formula & space group & method & result \\
\hline
GeHf$_2$Si$_2$V & No. 65 & PET-MAD-S 1.6 (machine-learned potential) & energy of formation -0.31 eV/atom \\
Al$_5$SnSr$_4$ & No. 38 & DFT-r2SCAN & bulk modulus 37 GPa \\